Computed values

crystal, space group, theory, result
CuPd5Se8, F-43m, r2SCAN, "ε″ (interband, 3 eV) 9.0; ε″ (interband, 5 eV) 4.4"
CrMnAl4, P4/mmm, r2SCAN, mean net atomic charge of Cr from Bader analysis -0.77 e; mean net atomic charge of Mn from Bader analysis -0.96 e; mean net atomic charge of Al from Bader analysis 0.43 e
La₄FeRu₃As₄O₄, P4̄m2, r2SCAN, largest magnetic moment from the spin density integrated over an atomic sphere 2.70 μ_B
V₃InC₂, P6₃/mmc, r2SCAN, compression modulus 179 GPa